At the transition-state theory on HSE06-D3(BJ)//r²SCAN+rVV10 level, the etch step (*Si)3SiH + Cl2(g) → (*Si)3SiCl + HCl(g) (Cl2 replacing H) on Si(111) capped by a monolayer of H, one on each topmost Si (1.15 nm² cell) (remark: r2SCAN+rVV10 missed its lab check on barriers; a lower path may exist) shows a log10 of the rate per vacant site in s⁻¹ for barrier crossing from the gas phase, 1 Torr and 25 °C of -1.5, a log10 of the rate per vacant site in s⁻¹ for barrier crossing from the gas phase, 1 Torr and 250 °C of 0.5, a log10 of the rate per vacant site in s⁻¹ for barrier crossing from the gas phase, 1 Torr and 600 °C of 1.7, a log10 of the kinetic constant in s⁻¹ for the adsorbed molecule passing over the barrier at 25 °C of 4.6, a log10 of the kinetic constant in s⁻¹ for the adsorbed molecule passing over the barrier at 250 °C of 8.1 and a log10 of the kinetic constant in s⁻¹ for the adsorbed molecule passing over the barrier at 600 °C of 10.0.
According to transition-state theory on HSE06-D3(BJ)//r²SCAN+rVV10, the ligand transfer F* + SiHCl(CH3)2 → Cl* + SiHF(CH3)2, which hands Cl to a top Si atom (originally bonded to 3 O and 1 F) on SiO2(101) (α-cristobalite) with 4.9 F nm⁻² (1.63 nm² cell) (remark: r2SCAN+rVV10 missed its lab check on barriers) has a log10 of the rate per vacant site in s⁻¹ for barrier crossing from the gas phase, 1 Torr and 150 °C of -17.8, a log10 of the rate per vacant site in s⁻¹ for barrier crossing from the gas phase, 1 Torr and 250 °C of -14.2, a log10 of the rate per vacant site in s⁻¹ for barrier crossing from the gas phase, 1 Torr and 350 °C of -11.8, a log10 of the kinetic constant in s⁻¹ for the adsorbed molecule passing over the barrier at 150 °C of -11.1, a log10 of the kinetic constant in s⁻¹ for the adsorbed molecule passing over the barrier at 250 °C of -6.7 and a log10 of the kinetic constant in s⁻¹ for the adsorbed molecule passing over the barrier at 350 °C of -3.8.